Calculated properties

With r2SCAN, we obtain for Al$_{12}$CoNi [P-1] a V/N of 15.1 Å^3/atom.
With PBEsol, we obtain for K$_{2}$Li$_{2}$O$_{4}$Pb [C2/m] a V/N of 13.5 Å^3/atom.
With HSE06, we obtain for AgPd$_{5}$ [C2/m] a V/N of 15.4 Å^3/atom.
With PBEsol, we obtain for Fe$_{5}$Pd$_{4}$Pt [P4/mmm] a V/N of 13.3 Å^3/atom.